formula  space group  case  method  calculated smallest direct gap [eV]
Sr2ScO3Cl  P4/nmm  (100) surface, 8.1 Å film  HSE06  4.720
CdHgZn3Te5  Cm  (010) surface, 8.8 Å film  HSE06  2.188
RbLiPdF<sub>6</sub> (11-20) surface  P312, no. 149  7.9 Å thick film  HSE12s  1.009
Pb4SSe2Te  P4/mmm  (110) surface, 9.2 Å film  HSE06  0.905